DFT results

## reaction Mo(PhEt)2* + O* → Mo(PhEt)* + cyclo[C(CH2CH3)(O)CHCHCHCHCH]* on Mo(110) precovered with 4.6 O per nm², 1.75 nm² cell, PhEt: ethylbenzene
harmonic transition-state theory on RPBE//rev-vdW-DF2 results
remark: only an estimate, as no saddle converged; may be too fast, as any rise to the separated fragments isn't counted
log10 of the forward rate constant in s⁻¹ (200 °C, per site at unit coverages): -1.3
log10 of the forward rate constant in s⁻¹ (300 °C, per site at unit coverages): 1.1
log10 of the forward rate constant in s⁻¹ (400 °C, per site at unit coverages): 2.8

## Ru(0001)-(2×2) with 0.25 ML of O in hcp sites, Al atom (bonded to 3 Cl, and to O of the surface) of intact adsorbed AlCl3, θ = 0.99 nm⁻²
PBEsol ΔSCF on r2SCAN+rVV10 geometries results
remark: not checked against measurements
core-level Al 2p3/2 binding-energy shift (relative to Al bonded to 3 Cl in gaseous AlCl3, after adding the adsorbate-free surface's work function): -2.94 eV

## formation of PtH(CH3O)Cl2(CO)2 from PtCl2(CO)2 and CH3OH by gas-phase oxidative addition
transition-state theory with Eckart tunneling on PW6B95-D3(BJ)//ωB97X-D3(BJ) results
remark: the same calculation in ωB97M-V missed its lab check on rates; may be far slower at low pressure
log10 of the rate constant in cm³ molecule⁻¹ s⁻¹ (100 °C, high-pressure limit): -51.5
log10 of the rate constant in cm³ molecule⁻¹ s⁻¹ (200 °C, high-pressure limit): -43.7
log10 of the rate constant in cm³ molecule⁻¹ s⁻¹ (300 °C, high-pressure limit): -38.6
log10 of the rate constant in cm³ molecule⁻¹ s⁻¹ (400 °C, high-pressure limit): -35.0

## Al on the Zr sublattice paired with a missing O atom at the 180° ferroelectric domain wall on (100) in polar orthorhombic (Pca2₁) ZrO$_2$, with the tetragonal pattern reversed and the polar layers in register, charge +1, defect at (0, 0, 0) and (0.25, -0.25, 0.25) of the non-polar parent's cell, 3-fold O site, one defect per 51 Å² of wall
r2SCAN+rVV10 results
remark: not checked against measurements; the defect changes its form as the wall passes; uncorrected for its images' field, which can attract the wall
size of its energy difference between the two domains: 0.012 eV

## H2O2 adsorbed on 4H-SiC(0001), with one OH on each top Si atom, coverage 1.02 per nm², intact
r2SCAN+rVV10 results
remark: not checked against measurements; an idealized termination
adsorption energy (negative if bound): -0.57 eV

## hydroxylated monoclinic HfO$_2$ ($\bar{1}$11) facet with 2.3 terminal OH and 2.3 μ-OH groups per nm², As atom (bonded to 3 H, and to Hf of the surface) of intact adsorbed AsH3, θ = 0.76 nm⁻²
r2SCAN+rVV10 results
shortest bond length As-H: 1.50 Å
longest bond length As-H: 1.52 Å
bond length As-Hf (to the surface): 2.99 Å
height above the adsorbate-free surface's top heavy atom: 1.1 Å

## rutile TiO2 with 4 Sn for Ti in 8 formula units, one quasi-random cell, stress-free, space group Cm, the ideal rutile cell's axes a ≤ b
r2SCAN+rVV10 results
remark: not checked against measurements; undoped rutile TiO2 comes out much too soft; includes local shifts around the defects
mean polar displacement of Ti along a: 0.045 Å
mean polar displacement of Ti along b: 0.045 Å
mean polar displacement of Ti along c: 0.004 Å

## amorphous Al$_2$O$_3$ with 7.2 OH/nm², reaction HexSH → C6H13S* + H* (by S-H scission; HexSH = hexanethiol), 1.11 nm² surface unit cell
optB88-vdW//r2SCAN+rVV10 results
remark: r2SCAN+rVV10 missed its lab check on barriers; one patch of a glass that a learned potential made; the slab has a lower form
transition-state energy (relative to the separated reactants): -0.50 eV

## bixbyite yttrium oxide, interstitial palladium atom (Pd$_{\mathrm{i}}$)
G0W0@r2SCAN + r2SCAN relaxation energies results
remark: a lower state may be missing; less sure for a partly filled d or f shell; a charge may not be stable; the carriers may be the host's own; the host's gap may be too narrow; not converged with the cell's size; not checked against measurements
transition level above valence band (-2/-3): 6.19 eV

## cubic gallium phosphide, interstitial nickel atom (Ni$_{\mathrm{i}}$)
r2SCAN with HSE06 band edges results
remark: a lower state may be missing; such peaks were too low in GaN
emission peak if radiative (electron capture at charge +1): 1.67 eV

## gas-phase reaction RuOF4 → RuOF3 + F
a collision-limit estimate on ωB97M(2)//PBE0-D3(BJ) with Lindemann falloff results
remark: not checked against measurements
log10 of an upper bound on the rate constant in s⁻¹ (300 °C, in 100 Pa of N2): -9.9

## seventh transition state in the aqueous cleavage of the Si-N bond of Si(NH2)2(OH)-NHSiH3 (a cluster model of silicon nitride) by water (helped by H2PO4⁻), 3 further explicit waters, etchant at 1 mol/L, associative path; at this point: H transfer
B3LYP-D4/C-PCM results
Si-N distance (bond to the leaving group): 1.882 Å
magnitude of the imaginary frequency: 806 cm-1